An In atom (bonded to 6 O at 2.11 to 2.49 Å) in amorphous InGaZnO4 (defect-free, quenched sample 1) was studied in HSE06 on r2SCAN geometries (remark: such values missed their lab check, which had only other elements; a learned potential made the glass; the sign means little, as η is near 1), where its C_Q(¹¹⁵In) equals 168 MHz.